Simulation summary

Crystal  Symmetry  System  Method  Remark  Result  measured
gaseous ZrCl4(NH3)⁺  -  doublet, cation of: amminetetrachlorozirconium  ωB97X-D3(BJ)  -  Zr partial atomic charge (Hirshfeld) 0.67 e; least positive Hirshfeld charge at a single Cl center -0.08 e; max. Hirshfeld charge on one Cl atom 0.08 e; sum of Hirshfeld atomic charges over the NH3 ligand 0.38 e; Hirshfeld N_α − N_β for the Zr atom 0.01; minimum stockholder (Hirshfeld) spin population at an individual Cl atom 0.00  -
Mo (110), bare  -  MoOCl4 adsorbed on a full inhibitor layer of (dimethylamino)trimethylsilane (bound by SiMe3(NMe2) → SiC5H14N* + ½ H2; 2.0 per nm²), 1.54 nm² cell  optB88-vdW//r2SCAN+rVV10  not checked against measurements; the inhibitors move aside, over an unknown barrier  adsorption energy for molecular (undissociated) adsorption, negative if favorable -3.08 eV  -
hexagonal GaN  -  B–N defect pair (B_Ga–N_i), charge +1, spin 1, about Cs symmetry, nucleus: Ga with 4 N at 1.90 to 1.96 Å, 2.74 Å from the atom with the most spin, mean of 2 alike  DD-PBE0 on HSE06 geometries  the isotropic part lacks core polarization  isotropic hf interaction constant a of ⁶⁹Ga 58.5 MHz; ⁶⁹Ga anisotropic hyperfine parameter b (A∥ = a + 2b) 11.1 MHz  -
otherwise chlorine-terminated Si(001)-2×1 surface  -  reaction Ge2H6(g) → Ge2H5* + H* (dissociative adsorption) at the two atoms of one dimer (bare Si and bare Si), 2.36 nm² cell  HSE06-D3(BJ)//r2SCAN+rVV10 with a ωB97M-V cluster correction  not checked against measurements  E_ads before reaction (negative = bound) -0.86 eV; reaction energy relative to the separated reactants -2.84 eV  -
hydroxylated monoclinic ZrO2(-111), with 4.5 bridging OH per nm²  -  etch step HCl(g) → Cl (on 1 Zr) + H (on 1 O) (HCl splitting its H-Cl bond, starting over Zr and O), 1.33 nm² cell  RPBE//r2SCAN+rVV10  not checked against measurements  reaction energy from separated reactants to product -0.76 eV  -
Si-terminated bare CoSi2(111) surface (outermost trilayer Si-Co-Si)  -  surface Si atom (bonded to 3 Co and 2 Si, and to C of the adsorbate; 0.1 Å below the adsorbate-free surface's top heavy atom; one of 2 alike) beside intact adsorbed C2H4, coverage 0.91 per nm²  r2SCAN ΔSCF on r2SCAN+rVV10 geometries  its lab check passed, but had no case like this  Si 2p3/2 core-level binding energy (CLBE, Fermi-level reference, aligned to one measured peak) 99.10 eV; Si 2p3/2 binding energy shift relative to the substrate peak -0.29 eV; Si 2p3/2 BE shift from the substrate line (initial-state part only) -0.29 eV; screening component of the substrate-referenced silicon 2p3/2 binding-energy shift 0.00 eV  -
Ir  Fm-3m  isolated [111] nanowire with a diameter of 0.57 nm, made, 12 atoms per repeat, 300 K, current along the wire  DFT-r2SCAN  not checked against measurements; magnetic here, unlike the bulk, perhaps spuriously; functionals differ widely on its moments  conductance in the ballistic limit (Fermi energy shifted by -0.2 eV) 1.03 G₀; conductance in the ballistic limit (Fermi energy shifted by -0.1 eV) 1.23 G₀; conductance in the ballistic limit (Fermi energy shifted by +0.1 eV) 3.02 G₀; conductance in the ballistic limit (Fermi energy shifted by +0.2 eV) 2.97 G₀  -
cyclo[CH2CH2CH2CH2CH2CH2]* → cyclo[CH2CH2CH2CH2CH2CH]* + H* on the Al-terminated (110) surface of Al3Ti  -  -  optB88-vdW//rev-vdW-DF2  not checked against measurements  reaction energy with each species adsorbed separately 0.56 eV  -
MgO (magnesium oxide)  Fm-3m  substitutional Pt on the Mg site, neutral, 2 unpaired electrons  HSE06 (partly with r2SCAN force constants) + T-matrix and Boltzmann transport  the same calculation in r2SCAN missed its lab check; leaves out scattering by the defect's spin or reorientation  lattice contribution to the thermal conductivity at room temperature with 1 × 10¹⁷ defects per cm³ 54.8 W/(m K); phonon heat conductivity for 1 × 10¹⁸ defects per cubic centimetre at room temperature 54.3 W/(m K); κ_L at room temperature with 1 × 10¹⁹ defects/cm³ 51.1 W/(m K); lattice thermal conductivity at room temperature for a defect concentration of 1 × 10²⁰ cm⁻³ 38.1 W/(m K); lattice thermal conductivity (LTC) with 1 × 10^21 defects/cm^3 at room temperature 15.4 W/(m K)  -
KAu4In6  P-6m2  r2SCAN structure  DFT-r2SCAN  -  ρ₀λ product along a (constant mean free path approximation) 21.6 ×10⁻¹⁶ Ω m²; ρ₀λ product along c (constant mean free path approximation) 13.3 ×10⁻¹⁶ Ω m²; ρ_0λ from the directionally averaged conductivity in the constant-mean-free-path approximation 17.8 ×10⁻¹⁶ Ω m²  -
reaction hfac* + O* → CF3C(O)CC(CF3)O* + OH* on Rh(211)  -  hfac: hexafluoroacetylacetonate  harmonic transition-state theory on rev-vdW-DF2  this method missed its lab check on barriers; the barrier may be too low, as DFT didn't follow the whole path  log10(k_f/s⁻¹) at 200 °C, per site at unit coverages 0.4; log10(k_f/s⁻¹) at 300 °C, per site at unit coverages 2.7; log10(k_f/s⁻¹) at 400 °C, per site at unit coverages 4.4; log10(k_rev/s⁻¹) at 300 °C, per site at unit coverages 4.2  -
NbCl5 adsorbed on bare Co(0001)  -  coverage 1.19 per nm², intact  r2SCAN+rVV10  -  net QTAIM charge of the adsorbate -1.15 e; work function shift upon adsorption 0.50 eV; absolute Hirshfeld spin moment of the adsorbate 1.25 μB  -
a-InGaZnO4  -  Zn atom (bonded to 4 O; 3.11 Å from the defect) at an O vacancy holding one H (charge +1; as H on metal; the missing O was bonded to 1 In and 2 Ga; nearest metals Ga at 1.9 Å, Ga at 2.1 Å, In at 2.3 Å, Zn at 2.8 Å and Zn at 3.1 Å)  DFT-r2SCAN  not checked against measurements; a learned potential made the glass; includes a lasting rearrangement of the glass; without the cell's charged background, about 0.2 eV higher per unit of positive charge; with the core hole its sign may differ  ΔE_B(Zn 1s, initial state) with respect to the pristine-film Zn average 0.16 eV; Zn 1s binding energy shift without final-state effects, relative to the same atom in the absence of the defect 0.10 eV  -
Al3Ta intermetallic  I4/mmm  (213) surface, outer planes as cut: Al/Al/Ta/Al at depths of 0.0/0.4/0.7/1.1 Å, axes: 3.8 × 3.8 × 8.6 Å  rev-vdW-DF2  not checked against measurements  WF 4.35 eV  Al3Ta (phase not stated): work function = 3 eV (1500 K, approximate)
the reactant complex of the gas-phase protolysis Ir(EtCp)(cod) + HCOOH → Ir(HCOO)(cod) + EtCpH  -  singlet; EtCpH: 1-ethylcyclopentadiene, cod: 1,5-cyclooctadiene  PW6B95-D3(BJ)//ωB97X-D3(BJ)  not checked against measurements  enthalpy relative to the separated reactants at 298 K -36.2 kJ mol⁻¹  -
sinoite (Si2N2O)  -  F–H defect pair (F_O–H_i), charge -1, spin 1/2, about Cs symmetry, nucleus: Si with 1 O at 1.64 Å and 3 N at 1.72 to 1.73 Å, 3.07 Å from the atom with the most spin, mean of 2 alike  DFT-HSE06  this charge is never the stable one; the isotropic part lacks core polarization  weakest principal silicon-29 hyperfine coupling -20.4 MHz; ²⁹Si A-tensor principal component of second-largest magnitude -20.7 MHz; ²⁹Si principal hyperfine coupling constant of largest magnitude -24.5 MHz  -
CuBe intermetallic  Pm-3m  r2SCAN structure  LAK + Boltzmann transport with a constant relaxation time  the same calculation in r2SCAN missed its lab check on Hall coefficients for a constant mean free path  ordinary low-field Hall coefficient R_H at 295 K (negative for electrons) 0.329 ×10⁻¹⁰ m³/C  -
beta-Ga2O3  C2/m  substitutional Mg on the Ga site, charge +1, spin 1, on the Ga site with 6 O at a mean 2.00 Å, about C1 symmetry, nucleus: Ga with 4 O at 1.81 to 1.92 Å, 1.92 Å from the atom with the most spin  PBEsol on HSE06 geometries  the isotropic part lacks core polarization  isotropic hf interaction constant a of ⁶⁹Ga -33.6 MHz; ⁶⁹Ga anisotropic hyperfine parameter b (A∥ = a + 2b) 0.80 MHz  -
gas-phase dissociation Al(CH2SiMe3)Cl2⁻ → AlCl2 + CH2SiMe3⁻  -  -  ωB97M-V//ωB97X-D3(BJ)  not checked against measurements  ΔE_diss(0 K) 3.67 eV  -
θ-Al2Cu  I4/mcm  r2SCAN structure  r2SCAN + Boltzmann transport with a constant mean free path  not checked against measurements  transverse orbital magnetoresistance Δρ/ρ at Bλ = 100 T nm (averaged over three axes) 2.3 %; transverse orbital magnetoresistance Δρ/ρ at Bλ = 1000 T nm (averaged over three axes) 53 %; longitudinal orbital MR ratio [ρ(B) − ρ(0)]/ρ(0) at Bℓ = 100 T nm, three-axis mean 1.8 %; longitudinal orbital MR ratio [ρ(B) − ρ(0)]/ρ(0) at Bℓ = 1000 T nm, three-axis mean 31 %  -
amorphous Ga-Zn-O with Ga:Zn = 1:1  -  O atom (bonded to 2 Ga and 1 Zn at 1.84 to 1.98 Å), defect-free, quenched sample 1  LAK on r2SCAN geometries  such values missed their lab check; a learned potential made the glass  NQCC C_Q for ¹⁷O 5.36 MHz  -
oxygen vacancy near the a-ZrO2/a-Al2O3 interface  -  4.2 Å into the amorphous Al2O3 from interface 2, at a site bonded to 3 Al  HISS  one site in one model; shallow levels aren't counted; includes a wider rearrangement of the stack; a lower structure may be missing  equilibrium charge state for E_F = E_VBM of a-ZrO2 2 e; thermodynamically stable charge state for E_F at the a-ZrO2 CBM 0.00 e  -
Zr(cyclo[CCHCHCHCH]) adsorbed on Si-terminated ZrSi2(021) (axes c < a < b)  -  -  rev-vdW-DF2  this method missed its lab check  energy of formation from Zr(s), CH4(g) and H2(g) 3.63 eV  -
wurtzite-structure GaN containing 2.08 at.% lithium and 4.17 at.% titanium relative to total cations  -  stress-free, one quasi-random Ga45Ti2LiN48 cell, single domain  DFT-HSE06  not checked against measurements  elastic stiffness constant C11 351 GPa; elastic stiffness constant C12 132 GPa; elastic stiffness constant C13 99 GPa; elastic stiffness constant C33 373 GPa; elastic stiffness constant C44 95 GPa  -